Simulation summary

Task: estimate the r2SCAN meta-GGA result for a neutral La-on-Ni antisite defect (LaNi) in La-Ni-Ga compound La4NiGa3 [Pmm2] (32-atom supercell, referenced to the pure elements).
Answer: E_form 1.33 eV

Q: What does PBEsol+D3(BJ) give for a neutral H vacancy (VH) (site 2 of 5) in InNH5OF4 [P-1] (24-atom supercell, referenced to the pure elements) (remark: doubtful: it includes the strain energy of another functional's geometry)?
A: The E_form is 3.81 eV.

Task: estimate the r2SCAN meta-GGA result for a neutral Ni-on-S antisite (4-fold site) in Ni4AuS8 [F-43m] (26-atom cell, from the pure elements).
Answer: E_form 1.64 eV

Task: estimate the HSE06 hybrid DFT result for a neutral Al interstitial (Al_i) in Mg-Cu-Al compound Mg14CuAl [P-6m2] (48-atom supercell, referenced to the pure elements) (remark: doubtful: it includes the strain energy of another functional's geometry).
Answer: E_form 0.61 eV

Q: What does PET-MAD-S 1.6 (machine-learned potential) give for a neutral Cu vacancy (VCu) (site 4 of 5) in Ni-Ag-Cu compound NiAgCu5 [I4mm] (35-atom supercell, referenced to the pure elements)?
A: The E_form is 0.99 eV.

Task: estimate the r2SCAN+D3(BJ)-ATM result for a neutral Ga vacancy (VGa) (site 3 of 3) in Ga2Al2PAs3 [Cm] (32-atom supercell, referenced to the pure elements).
Answer: E_form 4.25 eV

Task: estimate the r2SCAN meta-GGA result for a neutral Rb vacancy in RbK4CuSb2 [R-3m] (32-atom cell, from the pure elements).
Answer: E_form 0.89 eV

Q: What does optB88-vdW give for a neutral Ge interstitial (Ge_i) in GeSi7 [P-4m2] (Ge-rich case, periodic cell with 64 atoms) (remark: doubtful: it includes the strain energy of another functional's geometry)?
A: The E_form is 4.15 eV.

Q: What does PET-OMAD-S (machine-learned potential) give for a neutral Al vacancy (VAl) (site 4 of 5) in Mo-Ni-Al compound Mo2NiAl9 [P1] (36-atom supercell, referenced to the pure elements)?
A: The E_form is 1.74 eV.

Q: What does DFT (PBEsol) give for a neutral Mg vacancy (Vac_Mg) in MgV2O6 (magnesium vanadium oxide) [C2/m] (54-atom supercell, referenced to the pure elements)?
A: The E_form is 9.37 eV.

Q: What does HSE06 hybrid DFT give for a neutral H interstitial in W3CrCN3 [P3m1] (32-atom cell, from the pure elements) (remark: doubtful: it includes the strain energy of another functional's geometry)?
A: The E_form is 1.11 eV.

Task: estimate the r2SCAN meta-GGA result for a neutral In interstitial (In_i) in Sr9In3O2 (strontium indium oxide) [P-3m1] (28-atom supercell, referenced to the pure elements).
Answer: E_form 2.29 eV

Task: estimate the DFT (PBEsol) result for a neutral N vacancy (VN) (site 1 of 3) in Ta6Nb2CN3 [P2/m] (24-atom supercell, referenced to the pure elements).
Answer: E_form 3.25 eV

Q: What does DFT-LDA give for a neutral Zn vacancy (VZn) (site 3 of 3) in CdZn3STe3 [Pm] (32-atom supercell, referenced to the pure elements) (remark: doubtful: it includes the strain energy of another functional's geometry)?
A: The E_form is 2.70 eV.

Q: What does mBEEF give for a neutral Ta vacancy (VTa) (next to 2 Mo and 6 Ta) in Ta-Mo compound Ta7Mo [Im-3m] (Ta-rich case, periodic cell with 32 atoms) (remark: doubtful: it includes the strain energy of another functional's geometry)?
A: The E_form is 3.53 eV.

Q: What does rev-vdW-DF2 give for a neutral Mo vacancy (VMo) (next to 2 S and 4 Se) in NbMo3S3Se5 [Cm] (24-atom supercell, referenced to the pure elements) (remark: doubtful: it includes the strain energy of another functional's geometry)?
A: The E_form is 5.11 eV.

Q: What does r2SCAN+SOC give for a neutral In vacancy (VIn) (8-fold site) in Ca-Zn-In compound Ca3Zn8In3 [C2/m] (28-atom supercell, referenced to the pure elements) (remark: doubtful: it includes the strain energy of another functional's geometry)?
A: The E_form is 1.39 eV.

Task: estimate the r2SCAN meta-GGA result for a neutral Ga vacancy (9-fold site) in Mg4LaGa3 [P4/mmm] (32-atom cell, from the pure elements).
Answer: E_form 1.98 eV

Task: estimate the HSE06+D3(BJ) result for a neutral Se vacancy (VSe) (site 3 of 3) in HfZrSSe3 [P2/m] (24-atom supercell, referenced to the pure elements) (remark: doubtful: it includes the strain energy of another functional's geometry).
Answer: E_form 4.30 eV

Task: estimate the r2SCAN meta-GGA result for a neutral Si vacancy (VSi) in Cu3SiTe4 [I-42m] (32-atom supercell, referenced to the pure elements).
Answer: E_form 1.85 eV

Task: estimate the r2SCAN+D3(BJ) result for neutral interstitial Li (Li_i) in ScInN2 (scandium indium nitride) [Pmmm] (24-atom supercell, referenced to the pure elements).
Answer: E_form 2.50 eV

Q: What does DFT (PBEsol) give for a neutral Si vacancy (VSi) in RuPd5GeSi2 [Amm2] (36-atom supercell, referenced to the pure elements)?
A: The E_form is 3.02 eV.

Q: What does MS-PBEl give for a neutral La vacancy (VLa) (next to 5 P and 1 Sb) in La5P4Sb [C2/m] (30-atom supercell, referenced to the pure elements) (remark: doubtful: it includes the strain energy of another functional's geometry)?
A: The E_form is 6.84 eV.

Q: What does HSE06 hybrid DFT give for a neutral Al vacancy (VAl) in Ca-Ag-Al compound Ca5Ag2Al [Fmmm] (32-atom supercell, referenced to the pure elements) (remark: doubtful: it includes the strain energy of another functional's geometry)?
A: The E_form is 1.08 eV.

Task: estimate the r2SCAN meta-GGA result for a neutral Ta-on-Mo antisite defect (TaMo) (site 1 of 4) in TaMo4CN4 [P3m1] (40-atom supercell, referenced to the pure elements).
Answer: E_form -2.09 eV

Q: What does r2SCAN meta-GGA give for a neutral O vacancy (VO) in Ba2La4Sb3O2 [I4/mmm] (33-atom supercell, referenced to the pure elements)?
A: The E_form is 6.70 eV.

Task: estimate the r2SCAN+D3(BJ)-ATM result for a neutral Se vacancy (VSe) (3-fold site) in a sheet of YHSe2 (32-atom supercell, referenced to the pure elements).
Answer: E_form 1.46 eV

Task: estimate the r2SCAN meta-GGA result for neutral interstitial He (He_i) in Pd-In compound PdIn [P6/mmm] (In-rich case, periodic cell with 36 atoms).
Answer: E_form 0.61 eV

Task: estimate the rVV10 result for a neutral Te vacancy (Vac_Te) (site 2 of 4) in MoVTe4 (molybdenum vanadium telluride) [P-3m1] (36-atom supercell, referenced to the pure elements).
Answer: E_form 0.77 eV

Task: estimate the r2SCAN meta-GGA result for a neutral Co vacancy (VCo) in Ti-W-Co compound Ti2WCo [P4/mmm] (32-atom supercell, referenced to the pure elements).
Answer: E_form 2.30 eV

Q: What does SevenNet-0+D3(BJ) (machine-learned potential) give for a neutral Ge-on-Si antisite defect (GeSi) (next to 2 C) in Si4C3Ge [Pmc21] (32-atom supercell, referenced to the pure elements)?
A: The E_form is 0.39 eV.

Task: estimate the HSE06 hybrid DFT result for a neutral Zr-on-Hf antisite in Hf3Zr3TiN8 [R-3m] (30-atom cell, from the pure elements) (remark: doubtful: it includes the strain energy of another functional's geometry).
Answer: E_form -0.03 eV